Within r2SCAN meta-GGA, a neutral vacancy on the S sublattice (V$_{S}$) in shandite-type Co$_{3}$Sn$_{2}$S$_{2}$ (S-rich chemical potentials) is found to have a formation energy E$_{f}$ of 2.60 eV.

Within r2SCAN meta-GGA, a (100) slab of Ca-Pt-Au compound Ca$_{5}$Pt$_{4}$Au in P4/mmm (top layer 5 Ca, then Pt$_{4}$Au) is found to have a work function of 3.10 eV.

Within r2SCAN+rVV10 with HSE06 band edges, an Al antisite on the Te site (Al$_{Te}$) in calcium aluminum telluride (CaAl$_{2}$Te$_{4}$) in P4/nbm is found to have a trap level E$_{t}$ − E$_{v}$ (3+/+) of 0.31 eV, a trap depth E$_{c}$ − E$_{t}$ (3+/+) of 1.66 eV, a trap level E$_{t}$ − E$_{v}$ (−/2−) of 1.78 eV and a trap depth E$_{c}$ − E$_{t}$ (−/2−) of 0.20 eV.

Within r2SCAN meta-GGA, the (011) surface of SrIrIn6 in Pmma (ending in In over In and SrIn2) is found to have a work function of 3.66 eV.

Within HSE06 hybrid DFT, a Te antisite on the Zn site (Te$_{Zn}$) in ordered ZnTe$_{0.25}$Se$_{0.75}$ in P-43m is found to have an emission FWHM at 300 K for electron capture in charge state +1 of 0.38 eV.

Within r2SCAN meta-GGA, a (10-10) slab of iron nickel phosphide (FeNiP) in P-62m (top layer Fe, then P) is found to have an atom-projected moment m of the Fe atoms closest to the surface of 2.63 Bohr magnetons.

lead sulfide (PbS) in Cmcm was studied in HSE06 hybrid DFT, where its calculated monolayer band gap equals 2.36 eV.

A (101) slab of silicon ditelluride (SiTe$_{2}$) in I-42d (top layer half a plane of Te, then Te and Si) was studied in r2SCAN+rVV10, where its surface energy per unit area equals 0.50 J/m2.

Within HSE06 hybrid DFT, substitutional Lu on the Hf site adjacent to substitutional N on the O site (Lu$_{Hf}$–N$_{O}$) in monoclinic hafnium oxide in P2$_{1}$/c (remark: the host may rearrange around Lu_Hf–N_O(+1)) is found to have a spin magnetic moment in the +1 charge state of 1 Bohr magnetons.

Within r2SCAN meta-GGA, a neutral vacancy on the Mo sublattice (V$_{Mo}$) in molybdenum iron boride (MoFe$_{2}$B$_{4}$) in Immm (Mo-rich chemical potentials) is found to have a formation energy before relaxation of 1.93 eV and a variation of the total magnetic moment of 0.0 Bohr magnetons.

Al migration by the interstitial mechanism in RuAl2 in Fddd (path: the easiest that leads in all three directions) was studied in r2SCAN on a learned potential's paths (remark: The barrier in all three directions came out 0.06 eV below that of the easiest path, which can't be so. The two calculations differ in their size corrections or in the hops that they took to DFT, and both are that unsure), where its E$_{m}$ (3D) equals 0.42 eV.

Within r2SCAN+U, a (10-1) slab of strontium vanadium fluoride (SrVF$_{6}$) in P-1 (top layer F, then F and F, from the bulk band edges) is found to have a CBM depth below vacuum of 5.93 eV.

The (10-10) surface of Zn4CoO5 in P3m1 (ending in Zn3Co2O5 over Zn5O5, from the bulk band edges) was studied in r2SCAN+U, where its CBM depth below vacuum equals 4.72 eV.

The (101) surface of Sc4GeS3 in I4/mmm (ending in half a plane of ScS over ScS and ScGe) was studied in r2SCAN meta-GGA, where its isotropic surface stress f (tensile positive) equals 1.0 N/m.

Substitutional F on the S site (F$_{S}$) in lanthanum copper oxysulfide (LaCuOS) in P4/nmm was studied in r2SCAN with HSE06 band edges, where its emission FWHM at 300 K for electron capture in charge state 0 equals 0.55 eV.

A (0001) slab of Y$_{6}$SbO$_{12}$ in R-3 (top layer 3 O, then 3 O and 3 Y) was studied in r2SCAN meta-GGA, where its surface energy per unit area equals 0.95 J/m2.

Within HSE06 hybrid DFT, substitutional Ca on the Zr site adjacent to substitutional Ti on the Zr site (Ca$_{Zr}$–Ti$_{Zr}$) in monoclinic zirconia (remark: the host may rearrange around Ca_Zr–Ti_Zr(+1); a lower state of Ca_Zr–Ti_Zr(+1) may be missing; the host may rearrange around Ca_Zr–Ti_Zr(0)) is found to have a trap level E$_{t}$ − E$_{v}$ (+/0) of 0.75 eV and a trap depth E$_{c}$ − E$_{t}$ (+/0) of 4.46 eV.

F on O's site in C12H10CdN2O8 in P2/c (site 4g at 0.04 0.2 0.61, in equilibrium with the phases into which the crystal would decompose) was studied in r2SCAN+rVV10 with HSE06 band edges (remark: further charges may be stable), where its midgap formation energy equals 0.75 eV.

Within r2SCAN+rVV10, the (131) surface of YSc2In3Se6 in C2/m (ending in 2 Se over YSc2In3Se2, from the bulk band edges) is found to have an E$_{vac}$ − E$_{VBM}$ of 3.57 eV.

Within r2SCAN+rVV10 with HSE06 band edges, a Se antisite on the Zn site (Se$_{Zn}$) in ordered ZnTe$_{0.5}$Se$_{0.5}$ in P3m1 (1b site (1/3, 2/3, 0.47), under the growth conditions most favorable for the defect) (remark: further charges may be stable) is found to have a midgap formation energy of 2.46 eV.

Within DD-RSH-CAM, substitutional Zr on the Si site (Zr$_{Si}$) in sinoite (disilicon dinitride oxide) (remark: further charges may be stable) is found to have a trap level E$_{t}$ − E$_{v}$ (+/0) of 1.01 eV, a trap depth E$_{c}$ − E$_{t}$ (+/0) of 7.12 eV, a trap level E$_{t}$ − E$_{v}$ (0/2−) of 6.67 eV, a trap depth E$_{c}$ − E$_{t}$ (0/2−) of 1.47 eV, a trap level E$_{t}$ − E$_{v}$ (2−/3−) of 7.78 eV and a trap depth E$_{c}$ − E$_{t}$ (2−/3−) of 0.36 eV.

A (100) slab of Nb-Pd-Zn compound NbPd$_{3}$Zn$_{2}$ in P4/mmm (top layer half a plane of Pd, then NbZn$_{2}$) was studied in r2SCAN meta-GGA, where its isotropic surface stress f (tensile positive) equals 2.2 N/m.

The (10-11) surface of AgV(SO4)2 in R-3 (ending in half a plane of VO2 over O) was studied in r2SCAN+U, where its isotropic surface stress f (tensile positive) equals -0.5 N/m.

Within HSE06 hybrid DFT, substitutional Hf on the Ga site adjacent to substitutional Mg on the Ga site (Hf$_{Ga}$–Mg$_{Ga}$) in monoclinic gallium oxide is found to have an E$_{b}$ (positive means attraction) for (Hf$_{Ga}$–Mg$_{Ga}$)[+] formed from Hf$_{Ga}$[+] + Mg$_{Ga}$[0] of 0.25 eV and an E$_{b}$ (positive means attraction) for (Hf$_{Ga}$–Mg$_{Ga}$)[0] formed from Hf$_{Ga}$[+] + Mg$_{Ga}$[−] of 0.56 eV.